Calculated properties

crystal; space group; theory; shear elastic modulus [GPa]; elastic modulus (E) [GPa]
rhombohedral SrMnZr2O6; R3, no. 146; r2SCAN+U; 74; 192
cubic SrCu3Tc4O12; Im-3, no. 204; r2SCAN+U; 102; 267
Ni4RuTa3Te4; P2/m; r2SCAN+rVV10; 30; 77
rhombohedral TiTa2VCr5; R-3m, no. 166; r²SCAN; 88; 234
monoclinic Sc6Mn3Ni7Ga2; C2/m, no. 12; r²SCAN; 66; 168
cubic Fe2Ru3IrSn2; Pn-3m, no. 224; r²SCAN; 102; 266
trigonal Mg5VO6; P-3m1, no. 164; r2SCAN+U; 130; 311
cubic RbK3Na2Al2H12; Pn-3m, no. 224; r²SCAN; 24; 56